When RbNa3Be4Cl12 [R32] is calculated with r2SCAN+rVV10 shifted to the HSE06 gap, the long-wavelength refractive index is 1.56, the ε_inf is 2.44, the refractive index at 589 nm is 1.58, the optical birefringence (λ → ∞) is 0.057, the Δn at 589 nm is 0.060 and the constringence is 53.
When PbH₂F₁₄As₂ [No. 2] is calculated with r2SCAN shifted to the HSE06 gap + spin-orbit coupling, the long-wavelength refractive index is 1.46, the ε_inf is 2.14, the refractive index at 589 nm is 1.47, the optical birefringence (λ → ∞) is 0.029, the Δn at 589 nm is 0.030 and the constringence is 64.
When C18H18O2S2 [P21/c] is calculated with r2SCAN+rVV10 shifted to the HSE06 gap, the long-wavelength refractive index is 1.82, the ε_inf is 3.30, the refractive index at 589 nm is 1.87, the optical birefringence (λ → ∞) is 0.118, the Δn at 589 nm is 0.120 and the constringence is 19.
We ran r2SCAN+U shifted to the HSE06 gap on TiSn₂V₃P₆O₂₄ [No. 1] and found that its long-wavelength refractive index is 1.92, its ε_inf is 3.67, its refractive index at 589 nm is 1.33, its optical birefringence (λ → ∞) is 0.112, its Δn at 589 nm is 0.710 and its photon energy at which the direct absorption coefficient reaches 1 μm⁻¹ is 1.88 eV.
When PbBaSe₂ [No. 25] is calculated with r2SCAN shifted to the HSE06 gap + spin-orbit coupling, the long-wavelength refractive index is 3.13, the ε_inf is 9.80, the refractive index at 589 nm is 3.82, the optical birefringence (λ → ∞) is 0.280, the Δn at 589 nm is 0.743 and the photon energy at which the direct absorption coefficient reaches 1 μm⁻¹ is 1.04 eV.
When TaCu₃TeSe₂S [No. 8] is calculated with r2SCAN shifted to the HSE06 gap, the long-wavelength refractive index is 2.68, the ε_inf is 7.18, the refractive index at 589 nm is 2.95, the optical birefringence (λ → ∞) is 0.097, the Δn at 589 nm is 0.140 and the photon energy at which the direct absorption coefficient reaches 1 μm⁻¹ is 2.86 eV.
We ran r2SCAN+rVV10 shifted to the HSE06 gap on TaRbFr₂Te₄ [No. 121] and found that its long-wavelength refractive index is 2.27, its ε_inf is 5.13, its refractive index at 589 nm is 2.67, its optical birefringence (λ → ∞) is 0.019, its Δn at 589 nm is 0.117 and its photon energy at which the direct absorption coefficient reaches 1 μm⁻¹ is 2.15 eV.
We ran r2SCAN+U shifted to the HSE06 gap on MgFe₂P₂O₈ [No. 15] and found that its long-wavelength refractive index is 1.71, its ε_inf is 2.92, its refractive index at 589 nm is 1.73, its optical birefringence (λ → ∞) is 0.030, its Δn at 589 nm is 0.033 and its constringence is 50.